Crystal; Space group; System; Theory; Remark; Result
Ta₂W₂O₁₁; R3̄m; electron carriers; HSE06 + SOC; -; "highest power factor over relaxation time (300 K) 3.8 ×10¹⁰ W/(m K² s); highest power factor over relaxation time (600 K) 14 ×10¹⁰ W/(m K² s); highest power factor over relaxation time (900 K) 28 ×10¹⁰ W/(m K² s)"
La4O4Se3; Amm2; at 600 K; DFT-r2SCAN; -; "frequency below which heat is carried in 100 nm grains (50%) 64 cm-1; frequency below which heat is carried in 100 nm grains (90%) 326 cm-1"
AuPS₄; P1̄; -; r²SCAN+rVV10; -; "mean phonon frequency (Au) 112 cm-1; mean phonon frequency (P) 411 cm-1; mean phonon frequency (S) 255 cm-1"
calcite LuBO3; R-3c; at 600 K; DFT-r2SCAN; -; "frequency below which heat is carried in 100 nm grains (50%) 78 cm-1; frequency below which heat is carried in 100 nm grains (90%) 238 cm-1"
AgBS₂; P2₁; -; DFT-r2SCAN; signs depend on the cell's orientation; "electrons' part of the Pockels coefficient (r43) -4.52 pm/V; electrons' part of the Pockels coefficient (r32) -3.81 pm/V; electrons' part of the Pockels coefficient (r22) 1.25 pm/V; electrons' part of the Pockels coefficient (r12) -1.02 pm/V; electrons' part of the Pockels coefficient (r63) -0.20 pm/V; electrons' part of the Pockels coefficient (r61) -0.89 pm/V"
MgCdSi₂As₄; I4̄; -; DFT-r2SCAN; -; "rms displacement along one axis (Mg, 0 K) 6.1 pm; rms displacement along one axis (Mg, 300 K) 11.5 pm; rms displacement along one axis (Si, 0 K) 4.9 pm; rms displacement along one axis (Si, 300 K) 8.9 pm; rms displacement along one axis (As, 0 K) 4.2 pm; rms displacement along one axis (As, 300 K) 9.4 pm"
Cu₂InGaTe₄; I4̄; -; r²SCAN+rVV10; -; "nearest neighbours (Cu–Te) 2.56 Å; nearest neighbours (Ga–Te) 2.65 Å; nearest neighbours (In–Te) 2.80 Å"
Tl₂MnHf₂Se₆; C2/m; -; r²SCAN+rVV10; -; sizes of spin moments (with spin-orbit coupling, Mn) 4.39 μB
Na₂CrCl₄; P2₁/c; -; r²SCAN+U; -; "vibrational free energy (50 K) 28 meV/atom; vibrational free energy (100 K) 24 meV/atom; vibrational free energy (200 K) 3 meV/atom; vibrational free energy (298 K) -29 meV/atom; vibrational free energy (600 K) -170 meV/atom; vibrational free energy (1000 K) -417 meV/atom"
Ba3Sc4O9; R-3; holes; r²SCAN + SOC; -; "highest power factor over relaxation time (300 K) 12 ×10¹⁰ W/(m K² s); highest power factor over relaxation time (600 K) 26 ×10¹⁰ W/(m K² s); highest power factor over relaxation time (900 K) 33 ×10¹⁰ W/(m K² s)"
LiYSiO₄; P2₁/c; T = 300 K; DFT-r2SCAN; -; "median free path (heat carriers) 42 nm; median speed (heat carriers) 3.4 km/s; median lifetime (heat carriers) 9.8 ps"
CaMnSe₂; R3̄m; T = 300 K; DFT-r2SCAN; -; "lattice thermal conductivity within one 100 nm grain (a) 2.2 W/(m K); lattice thermal conductivity within one 100 nm grain (b) 2.2 W/(m K); lattice thermal conductivity within one 100 nm grain (c) 2.4 W/(m K)"